{"formula": "Y6Si2PSe3", "sg": "C2/m", "xc": "r²SCAN", "width of the hyperbolic region [eV]": 0.00, "absorptive part ε2 of the interband dielectric function averaged from 800 to 2500 nm": 4.9}